Computed values

- CrMn2Ni in Fm-3m, Sn substituting for Cr, 1 in 8: DFT-PBEsol (remark: doubtful) cell parameter a 5.699 Å, average of the 8 shortest interatomic distances from the doping site 2.565 Å, relative variation of the volume per atom 2.971 %
- CoAl7 in P2/m: SevenNet-l3i5 (machine-learned potential) bulk modulus 85 GPa
- cubic ScHfPtPd in F4̄3m, cubic: DFT-HSE06 electronic density of states near the Fermi level (within about 0.4 eV) 0.592 states/eV per atom
- hexagonal Ti₃Nb₃Ge₂Si in P6̄2m, hexagonal: DFT (LDA) electronic density of states near the Fermi level (within about 0.2 eV) 0.809 states/eV per atom
- monoclinic In₂Ga₃N₃As₂ in Cm, monoclinic: DFT-HSE06 theoretical band gap 0.0 eV
- Sr2YSbO6 in P21/c, (010) surface, 5.9 Å film: rev-vdW-DF2 theoretical minimum direct band gap 2.350 eV
- SiAs2, neutral Si vacancy (site 1 of 2) in a sheet, 48-atom cell: DFT-r2SCAN E_vac − E_CBM 4.7 eV
- trigonal RuI₃ in P3̄1m, trigonal, nanosheet, 1L: r²SCAN+D3(BJ) average nearest-neighbor distance 2.681 Å, vertical distance between the top and bottom atoms 3.058 Å, cell parameter a 6.924 Å
- monoclinic KCu₂NbSe₄ in Pm, monoclinic, arsenic dopant on a selenium site (As(Se)) (next to 1 Cu and 1 Nb), 1/16 substitution: DFT-HSE06 substitution energy 2.1 eV
- tetragonal Fe₄Pt in I4/m, tetragonal: r²SCAN+rVV10 electronic density of states near the Fermi level (within about 0.2 eV) 0.508 states/eV per atom, near-EF spin polarization -53.04 %, largest on-site spin moment 2.969 μB
- monoclinic Pd₂NiTe₄(001) slab in C2/m, monoclinic, slab thickness = 11.6 Å: DFT-PBEsol workfunction 4.7 eV
- Pd₂Au₆Al, film with its surfaces parallel to the (100) planes, roughly 14 angstroms thick, using the ordered phase's crystallographic axes: DFT-PBEsol cell parameter a 2.909 Å, lattice parameter b 7.083 Å, average nearest-neighbor distance 2.664 Å, vertical distance between the top and bottom atoms 12.78 Å
- orthorhombic NiAgCu₂In₈ in C222, orthorhombic, lithium dopant on a copper site (Li(Cu)) (next to 8 In and 2 Ni), 1/6 substitution: DFT-PBEsol electronic density of states near the Fermi level (within about 0.4 eV) 0.394 states/eV per atom
- monoclinic LaY₃Hf₂Zr₂O₁₄ in C2/m, monoclinic: LAK (remark: doubtful: it includes the strain energy of another functional's geometry) heat of formation -3.9 eV/atom
- monoclinic In₂MnTi₂S₆ in C2/m, monoclinic: DFT-HSE06 largest on-site spin moment 4.419 μB
- orthorhombic TiGe₃O₈ in Pmmm, orthorhombic, antimony dopant on a germanium site (Sb(Ge)) (site 2 of 3), 1/9 substitution: r²SCAN+rVV10 (remark: doubtful) net μ_spin per cell 0.000 μB, largest on-site spin moment 0.000 μB
- triclinic Hf₂Ti₄BiSb in P1̄, triclinic: DFT-r2SCAN electronic density of states near the Fermi level (within about 0.4 eV) 0.745 states/eV per atom, mixing energy relative to HfTi₂Sb and HfTi₂Bi in the Cmcm structure 3.526 meV/atom
- tetragonal Nb₄W₅(100) slab in I4/mmm, tetragonal, slab thickness = 19.2 Å: DFT-HSE06 (remark: doubtful: it includes the strain energy of another functional's geometry) surface formation energy 3.9 J/m^2
- monoclinic BiSb₃Te₃ in C2/m, monoclinic, selenium dopant on a tellurium site (Se(Te)) (next to 3 Bi and 3 Sb), 1/18 substitution: rVV10 substitution energy -0.2 eV
- rhombohedral ScF₃ in R3̄c, rhombohedral: DFT-r2SCAN theoretical maximum bandgap in the neighbourhood of the Fermi energy 7.073 eV, theoretical energy separation between the highest filled and lowest empty states 7.073 eV
- hexagonal Au₃Cu(101̄1) slab in P6₃/mmc, hexagonal, slab thickness = 10.1 Å: r²SCAN-L electronic density of states near the Fermi level (within about 0.2 eV) 0.274 states/eV per atom
- Sn5Ge11 in P1, neutral Ge vacancy (site 11 of 11), 48-atom cell, Ge-rich: DFT-PBEsol defect formation energy 0.6 eV
- tetragonal FeAl₂B₂ in P4/mbm, tetragonal: HSEsol electronic density of states near the Fermi level (within about 0.4 eV) 0.240 states/eV per atom, near-EF spin polarization -43.07 %, largest on-site spin moment 1.399 μB
- Ta2Nb2N5 in Cm: PET-MAD-S 1.6 (machine-learned potential) volume 11 Å³/atom
- tetragonal LaAgGa₂Al(100) slab in I4̄m2, tetragonal, slab thickness = 4.3 Å: SG4 workfunction 3.7 eV
- BeCdSSe in P3m1, (11-20) surface, 9.5 Å film: r²SCAN+rVV10 ionization potential 5.6 eV
- Sr3Bi2 in R-3c, (0001) surface, 10.8 Å film: DFT-PBEsol ionization potential 2.2 eV
- tetragonal SrCaRh₂Ge₂ in P4mm, tetragonal, tantalum dopant on a calcium site (Ta(Ca)), 1/4 substitution: MS0 (remark: doubtful: it includes the strain energy of another functional's geometry) substitution energy 1.9 eV
- 2H-WTe₂, aluminum dopant on a tungsten site (Al(W)), 1/8 substitution: DFT-PBEsol (remark: doubtful: the moment doesn't fit the electron count, so bands are partly filled on this k-mesh) net μ_spin per cell 0.715 μB, largest on-site spin moment 0.188 μB
- cubic W(311) slab in Pm3̄n, cubic, slab thickness = 5.1 Å: DFT-r2SCAN average nearest-neighbor distance 2.566 Å, z_max − z_min of the slab's atomic positions 4.691 Å, shortest interatomic contact 2.450 Å
- WTi2SiC4 in P3m1: r²SCAN+rVV10+SOC (remark: doubtful: it includes the strain energy of another functional's geometry) heat of formation -0.1 eV/atom
- Cs3TaO4 in I-42m: DFT-PBEsol θD from the mean sound velocity 134.3 K